formula & space group & system & theory & electronic density of states near the Fermi level (within about 0.2 eV) [states/eV per atom] & mean magnitude of the group velocity on the Fermi surface [10⁵ m/s] \\
\hline
ZrMoN2 & P-6m2 & +1.5% isotropic strain within the (0001) plane & GGA-PBE & 0.260 & 2.280 \\